formula, space group, system, functional, d_NN(I–Zn) at q = +1 [angstrom], "I displacement from the ideal lattice site, charge state +1 [angstrom]"
zinc-blende ZnS, F-43m, I on S's site, HSE06, 2.68, 0.01